First-principles data

Pd2Ag5Al (Pbam, no. 55); r2SCAN; average interband contribution to Im(ε) in the 800–2500 nm range: 48
Hf2RhPt5 (Pbam, no. 55); r2SCAN; average interband contribution to Im(ε) in the 800–2500 nm range: 18
Y3CBiN (P-3m1); r2SCAN; average interband contribution to Im(ε) in the 800–2500 nm range: 22
PtCuAgAu (P4mm, no. 99); r2SCAN; average interband contribution to Im(ε) in the 800–2500 nm range: 33
LuPtP (P-6m2, no. 187); r2SCAN; average interband contribution to Im(ε) in the 800–2500 nm range: 13
Ti4IrC2 (Cmcm); r2SCAN; average interband contribution to Im(ε) in the 800–2500 nm range: 44
TiRh8Sn2 (Immm); r2SCAN; average interband contribution to Im(ε) in the 800–2500 nm range: 68
MgPt9Al2 (P4/mmm); r2SCAN; average interband contribution to Im(ε) in the 800–2500 nm range: 30
Zr2Pd3Pt4 (C2/m, no. 12); r2SCAN; average interband contribution to Im(ε) in the 800–2500 nm range: 40
W3Al2GeSi3 (C2, no. 5); r2SCAN; average interband contribution to Im(ε) in the 800–2500 nm range: 11
V4Ge2C (Pbam, no. 55); r2SCAN; average interband contribution to Im(ε) in the 800–2500 nm range: 36
Gd2Pd6Si (R-3m); r2SCAN; average interband contribution to Im(ε) in the 800–2500 nm range: 28